Simulation summary

formula	symmetry	case	method	remark	result	experimental value
hexagonal Mo2S2SeTe	P-6m2	neutral selenium antisite on the sulfur site (site 2 of 2), supercell size: 36 atoms	PBE0-1/3	-	calculated largest spacing between adjacent energy levels near the Fermi level 1.888 eV; calculated energy gap between occupied and unoccupied states 1.888 eV	-
tetragonal NaLiS2	I-4m2	-	r²SCAN	-	mean atomic volume 25 Å³/atom	-
orthorhombic LaCuHf2N4	Cmcm	barium substituting for lanthanum, substitution level 1/6	MS-B86bl	-	calculated largest spacing between adjacent energy levels near the Fermi level 0.363 eV; calculated energy gap between occupied and unoccupied states 0.000 eV	-
monoclinic ScInGaN3	C2	neutral gallium antisite on the indium site (site 1 of 2), supercell size: 48 atoms	rVV10	-	calculated largest spacing between adjacent energy levels near the Fermi level 1.931 eV; calculated energy gap between occupied and unoccupied states 1.931 eV	-
Nb2Co2Cu	P4/mbm	-	HSE	-	electronic DOS in a window of about ±0.4 eV centered on the Fermi energy 0.490 states/eV per atom	-
rhombohedral AcCd2BiO6	R3	chlorine substituting for oxygen (site 1 of 2), substitution level 1/18	GGA-PBEsol	doubtful: the moment doesn't fit the electron count, so bands are partly filled on this k-mesh	total spin magnetic moment of the cell 0.875 Bohr magnetons; maximum site-projected spin moment 0.174 Bohr magnetons	-
G-phase Ti6Ni7Al16	-	neutral nickel antisite on the titanium site, supercell size: 29 atoms	LDA	-	electronic DOS in a window of about ±0.4 eV centered on the Fermi energy 0.525 states/eV per atom	-
bixbyite gadolinium(III) oxide	-	hydrogen substituting for oxygen, substitution level 1/24	HSE	-	calculated largest spacing between adjacent energy levels near the Fermi level 3.892 eV; calculated energy gap between occupied and unoccupied states 1.057 eV; total spin magnetic moment of the cell 111 Bohr magnetons; maximum site-projected spin moment 6.934 Bohr magnetons	undoped Gd2O3 (Ia-3): band gap 5.3 eV (approximate)
trigonal Ti3S4Se2	P3m1	neutral missing sulfur atom (site 4 of 4), 36-site supercell, all Δμ = 0 relative to the elemental phases	PET-MAD-S 1.6 (machine-learned potential)	doubtful: it includes the strain energy of another functional's geometry	E_f 2.6 eV	-
cubic Ba2MgH6	Fm-3m	(111) face, 18.4 Å slab	GGA-PBEsol	-	electron affinity (EA) 1.2 eV	-
orthorhombic Rb2ZnPo2	Ibam	gallium substituting for zinc, substitution level 1/6	r2SCAN+rVV10	-	total spin magnetic moment of the cell 1 Bohr magnetons; maximum site-projected spin moment 0.176 Bohr magnetons	-
trigonal Ga12Al6O2N13As3	P31m	middle pair	r2SCAN+D4	-	electronic DOS in a window of about ±0.4 eV centered on the Fermi energy 0.099 states/eV per atom	-
trigonal Mo2Al	P-3m1	(10-11) face, 4.4 Å slab	GGA-PBEsol	-	calculated band gap Eg 0.0 eV	-
monoclinic Sr2Y2Au2SeS5	Pm	-	PET-OMAD-S (machine-learned potential)	-	modulus of rigidity (Hill average) 28.55 GPa; Hill-averaged Young's modulus 72.99 GPa; highest phonon frequency at q = 0 for the cell used in the calculation 277.3 cm⁻¹; enthalpy of mixing ΔH_mix from the P21/m end members SrYAuSe3 and SrYAuS3 17.69 meV atom⁻¹; ν (Hill average) 0.279; isotropic aggregate VP 3.981 km s⁻¹	-
Ti2Ga	Cmcm	(001) surface, 4.5 Å film	r²SCAN	-	average distance from each atom to its closest neighbor 2.687 Å; film thickness (nucleus to nucleus) 2.305 Å; minimum nearest-neighbour distance 2.655 Å	-
rhombohedral ScHfN2	R-3m	(11-20) face, 9.5 Å slab	r²SCAN	-	electronic DOS in a window of about ±0.2 eV centered on the Fermi energy 0.450 states/eV per atom	-
monoclinic In2GaAl5As8	Pm	zinc substituting for aluminum (site 5 of 5), substitution level 1/10	PET-OMAD-S (machine-learned potential)	-	substitution energy 0.9 eV	-
tetragonal SrMgZnGe2	I-4m2	(100) face, 8.8 Å slab	AM05	doubtful	work function Φ 2.7 eV	-
orthorhombic ScTeSe	Cmcm	-	HSE	doubtful: it includes the strain energy of another functional's geometry	formation energy per atom -1.4 eV atom⁻¹	-
GeTe	P4/m	(001) surface, 9.9 Å film	AM05	-	calculated smallest valence-to-conduction band gap at the same k-point 0.739 eV	-
orthorhombic La2MnPd3Sb4	C222	-	r²SCAN	not the ground state	electronic DOS in a window of about ±0.4 eV centered on the Fermi energy 0.383 states/eV per atom; electron spin polarization in an energy window around EF -6.63 %; maximum site-projected spin moment 4.184 Bohr magnetons	-
cubic YRuGa3	Pm-3m	indium substituting for gallium (10-fold site), substitution level 1/18	AM05	-	electronic DOS in a window of about ±0.4 eV centered on the Fermi energy 0.430 states/eV per atom	-
rhombohedral SrPd2Al	R-3m	lanthanum substituting for strontium, substitution level 1/8	GGA-PBEsol	-	substitution energy -0.4 eV	-
Ir3CuAl4	P4/mmm	neutral N interstitial, 32-atom cell, from the pure elements	r²SCAN	-	E_f 0.7 eV	-